First-principles data

amorphous InGaZnO4 cooled from the melt at 3 K/ps, O atom (bonded to 2 Ga and 1 Zn; 2.49 Å from the defect) at an O vacancy holding two H (charge +2; as one H on metal and a hydroxyl; the missing O was bonded to 3 Ga; nearest metals Ga at 1.6 Å, Ga at 2.1 Å, Ga at 2.7 Å, Ga at 2.9 Å and In at 3.4 Å) / r2SCAN (remark: such values missed their lab check; a learned potential made the glass; includes a lasting rearrangement of the glass) / quadrupole coupling C_Q of ¹⁷O: -4.34 MHz / field-gradient asymmetry η: 0.51
H-passivated Si(100)-(2×1), each dimer atom bonded to one H, reaction Si-H* + InMe3 → Si-InMe2* + CH4 (ligand exchange on a hydrogen-ended surface), cell cross-section 1.18 nm² parallel to the surface / transition-state theory on ωB97M-V//r²SCAN+rVV10 (remark: not checked against measurements) / log10 of the rate of crossing the barrier in s⁻¹ (from the gas at 1 Torr, per free site, 100 °C): -12.0 / log10 of the rate of crossing the barrier in s⁻¹ (from the gas at 1 Torr, per free site, 200 °C): -9.4 / log10 of the rate of crossing the barrier in s⁻¹ (from the gas at 1 Torr, per free site, 300 °C): -7.7 / log10 of the rate of crossing the barrier in s⁻¹ (from the gas at 1 Torr, per free site, 400 °C): -6.5 / log10 of the rate constant of crossing the barrier in s⁻¹ (from the adsorbed state, 100 °C): -5.9 / log10 of the rate constant of crossing the barrier in s⁻¹ (from the adsorbed state, 200 °C): -2.1